Crystal	Case	Functional	Remark	Valence band maximum of the slab's upper half relative to vacuum [eV]	E_LUMO − E_vac for the upper half of the slab [eV]
initially bare amorphous HfO2, after replacing 7.5 O per nm² by 2 Cl each	1.20 nm² cell	HSE06//r2SCAN+rVV10	a rebuilt layer, which a real surface needn't reach; one patch of a glass that a learned potential made; the slab may be too thin	-8.94	-4.57
a-TiO2(101) (a = anatase), initially bare, with 1.7 O per nm² each replaced by 2 Br	1.16 nm² surface cell	HSE06//r2SCAN+rVV10	-	-7.96	-5.36
HCl/SiO2(0001) (α-quartz, 7.0 molecules nm⁻² adsorbed on the clean siloxane-bridged surface)	1.44 nm² surface cell	r2SCAN+rVV10	a rebuilt layer, which a real surface needn't reach	-8.15	-1.70
InP(110) at zero adsorbate coverage	1.47 nm² surface cell	r2SCAN+rVV10	-	-5.41	-4.01